Calculated properties

CoPdNi2 [R3m] (+2.4% biaxial strain in the (0001) plane, other dimensions held) was studied in DFT (r2SCAN), where its frequency of the lowest Γ-point optical mode (negative values denote imaginary frequencies) equals 70.15 1/cm.

As4 Cd1 Si2 Zn1 [I-4] (+2% biaxial strain in the (100) plane) was studied in PBEsol+D3, where its cell volume per atom equals 22.8 A^3/atom.

Ag4 Ge2 S1 Te5 [Cm] was studied in vdW-DF2, where its enthalpy of formation equals -0.11 eV atom⁻¹.

Within RS-DDH, CaGeCl4 [C2/m] is found to have a calculated energy gap of 4.81 eV.

L12 Pt3In [Pm-3m] was studied in SG4, where its frequency of the lowest Γ-point optical mode (negative values denote imaginary frequencies) equals 106.9 1/cm.

TiTaMo2 [Pmmm] was studied in SevenNet-l3i5 (machine-learned potential), where its cell volume per atom equals 16.5 A^3/atom.

Mg4 Sc1 Sr1 [F-43m] was studied in DFT (PBEsol) (remark: without LO-TO splitting), where its highest phonon wavenumber at q = 0 (without LO–TO splitting) equals 323 1/cm.

ordered In0.5Ga0.5S [R3m] (-0.5% uniaxial strain along [0001]) was studied in r²SCAN+D3(BJ), where its frequency of the lowest Γ-point optical mode (negative values denote imaginary frequencies) equals 22.54 1/cm.